An In atom (bonded to 5 O and 1 H; to 5 O without the defect; 1.82 Å from the defect) at interstitial H (charge -1; as H on metal; nearest metals Zn at 1.6 Å, In at 1.8 Å, Zn at 2.4 Å, Zn at 2.9 Å and Zn at 3.1 Å) in amorphous In-Zn oxide (In:Zn = 1:2) was studied in r²SCAN (remark: not checked against measurements; a learned potential made the glass; usually not the lowest form at this charge; without the cell's charged background, about 0.2 eV higher per unit of positive charge; with the core hole its sign may differ), where its initial-state In 1s binding-energy shift (relative to its element's mean in the defect-free film) equals -0.28 eV and its initial-state In 1s binding-energy shift (relative to the same atom without the defect) equals -0.30 eV.
An In atom (neighbours O at 2.02, 2.11, 2.12, 2.17 and 2.18 Å; nearest metal Zn at 2.92 Å) in amorphous In-Ga-Zn oxide (In:Ga:Zn = 10:1:1) (defect-free, quenched sample 5) was studied in r²SCAN (remark: not checked against measurements; a learned potential made the glass), where its initial-state In 1s binding-energy shift (relative to its element's mean in the defect-free film) equals -0.07 eV.
Within r²SCAN, an In atom (bonded to 5 O; 3.53 Å from the defect) at an O vacancy holding one H (charge -1; as H on metal; the missing O was bonded to 3 In and 1 Zn; nearest metals In at 1.8 Å, In at 2.3 Å, Zn at 2.7 Å, In at 3.7 Å and In at 3.8 Å) in amorphous In-Zn mixed oxide with a molar In-to-Zn ratio of 2:1 (remark: not checked against measurements; a learned potential made the glass; it may ionize in a larger cell; metals trap two of the electrons, and in HSE06 such forms are almost never as stable as charge +1; without the cell's charged background, about 0.2 eV higher per unit of positive charge; with the core hole its sign may differ) is found to have an initial-state In 1s binding-energy shift (relative to its element's mean in the defect-free film) of -0.54 eV and an initial-state In 1s binding-energy shift (relative to the same atom without the defect) of -0.33 eV.
An In atom (bonded to 6 O; 3.81 Å from the defect) at an O vacancy holding two H (charge 0; as two H on metals; the missing O was bonded to 1 In, 2 Ga and 1 Zn; nearest metals Ga at 1.7 Å, Zn at 1.8 Å, In at 2.2 Å, Ga at 3.1 Å and In at 3.7 Å) in amorphous mixed oxide of indium, gallium and zinc in the atomic proportions 2:1:1 was studied in r²SCAN (remark: not checked against measurements; a learned potential made the glass; with the core hole its sign may differ), where its initial-state In 1s binding-energy shift (relative to its element's mean in the defect-free film) equals -0.33 eV and its initial-state In 1s binding-energy shift (relative to the same atom without the defect) equals -0.08 eV.
An In atom (bonded to 6 O; 3.71 Å from the defect) at an O vacancy (charge +2; the missing O was bonded to 2 In and 2 Ga; nearest metals Ga at 2.3 Å, In at 2.3 Å, Ga at 2.4 Å, In at 2.6 Å and Ga at 3.4 Å) in amorphous In-Ga mixed oxide with a molar In-to-Ga ratio of 3:1 was studied in r²SCAN (remark: not checked against measurements; a learned potential made the glass; includes a lasting rearrangement of the glass; without the cell's charged background, about 0.2 eV higher per unit of positive charge; with the core hole its sign may differ), where its initial-state In 1s binding-energy shift (relative to its element's mean in the defect-free film) equals -0.09 eV and its initial-state In 1s binding-energy shift (relative to the same atom without the defect) equals 0.29 eV.
An In atom (bonded to 6 O; 2.85 Å from the defect) at interstitial H (charge +1; as a hydroxyl; nearest metals In at 2.5 Å, Ga at 2.6 Å, In at 2.6 Å, Ga at 2.8 Å and In at 2.8 Å) in amorphous In-Ga mixed oxide with a molar In-to-Ga ratio of 2:1 was studied in r²SCAN (remark: not checked against measurements; a learned potential made the glass; without the cell's charged background, about 0.2 eV higher per unit of positive charge; with the core hole its sign may differ), where its initial-state In 1s binding-energy shift (relative to its element's mean in the defect-free film) equals 0.24 eV and its initial-state In 1s binding-energy shift (relative to the same atom without the defect) equals 0.10 eV.
Within r²SCAN, an In atom (bonded to 6 O; 3.61 Å from the defect) at an O vacancy holding one H (charge +1; as H on metal; the missing O was bonded to 2 In and 2 Zn; nearest metals Zn at 1.9 Å, In at 2.1 Å, Zn at 2.6 Å, In at 3.0 Å and In at 3.6 Å) in amorphous In-Zn mixed oxide with a molar In-to-Zn ratio of 1:1 (remark: not checked against measurements; a learned potential made the glass; without the cell's charged background, about 0.2 eV higher per unit of positive charge; with the core hole its sign may differ) is found to have an initial-state In 1s binding-energy shift (relative to its element's mean in the defect-free film) of -0.14 eV and an initial-state In 1s binding-energy shift (relative to the same atom without the defect) of -0.04 eV.